[r2SCAN] K2SiAs2 in Ibam, orthorhombic: lattice thermal conductivity along a at 300 K by the Boltzmann equation in r2SCAN = 1.12 W/(m K), lattice thermal conductivity along b at 300 K by the Boltzmann equation in r2SCAN = 0.87 W/(m K), lattice thermal conductivity along c at 300 K by the Boltzmann equation in r2SCAN = 2.80 W/(m K), free path beyond which half of the heat is carried at 300 K by the Boltzmann equation in r2SCAN = 16.6 nm, mean lattice thermal conductivity with one isotope of each element at 300 K by the Boltzmann equation in r2SCAN = 1.62 W/(m K), share of the heat-carrying phonons' scattering that is by four-phonon collisions at 300 K by the Boltzmann equation in r2SCAN = 11.6 %
[r2SCAN+rVV10] Mg3Te2Se in Cc, monoclinic: density = 3.67 g/cm³, energy above competing phases = 17 meV/atom, cohesive energy = 3.34 eV/atom
[r2SCAN] CuNbTi in P4/nmm, tetragonal: bulk modulus = 148 GPa
[r2SCAN] V3TiB8 in P6/mmm, hexagonal: volume = 8 Å³/atom
[r2SCAN] Al2ZnO4 spinel in Fd-3m, cubic, (3 1 1) face (remark: may be polar): surface energy = 2.0 J/m2
[r2SCAN+rVV10] β-GeSe2 in P21/c, monoclinic: volume = 29 Å³/atom
[r2SCAN+rVV10] NaSn3Se4 in I4/mmm: volume = 25 Å³/atom
[r2SCAN] K2Na3SiP3 in Pnma: magnetic moment = 0.0 μB/atom
[r2SCAN+rVV10] AgPt2Se3 in P-3m1: density = 10.00 g/cm³, energy above competing phases = -13 meV/atom, cohesive energy = 4.28 eV/atom
[r2SCAN] ZnPt8 in I4/mmm, tetragonal, (1 0 0) face: work function = 5.2 eV
[HSE06] HgCuAgGeTe4 in I-4, tetragonal: calculated least direct gap = 0.21 eV
[DD-r2SCANH] ordered Sc0.25Al0.75N in Amm2, orthorhombic: excess of the least direct gap over the band gap by DD-r2SCANH = 0.26 eV